{"compound": "HgSb2Te2Cl2", "space_group": "C2/m", "method": "PET-OMat-S (machine-learned potential)", "heat of formation [eV atom⁻¹]": -0.45}